We ran r2SCAN on Fe₃InSnS₂ (R3̄m, #166) and found that its volume per atom is 17 Å³ per atom. We ran r2SCAN on Sr₂LaAl₂O₇ (I4/mmm, #139) and found that its maximum ρλ over the transport axes is 89.4 ×10⁻¹⁶ Ω m² and its transport spin polarization Pt is -99 %.